Calculated properties

We ran rigid-ion Morse (force field) on orthorhombic barium germanate and found that its atomic volume is 18 Å3/atom.

When a (101̄0) slab of MnNbGe (P6̄2m) (11.0 Å film) is calculated with DFT-LDA (remark: doubtful), the total magnetic moment per atom is 0.4 Bohr magnetons per atom.

We ran DFT-LDA on a neutral Ga vacancy (site 2 of 2) in AlGa₂In₃N₆ (Cm) (36-atom cell) and found that its M_tot per cell is 2.932 μB and its max. atomic spin moment ms is 0.693 μB.

When a sheet of TaSe2 (P63/mmc) (5 layers) is calculated with DFT-LDA, the cleavage energy Ecl is 0.2 J m-2.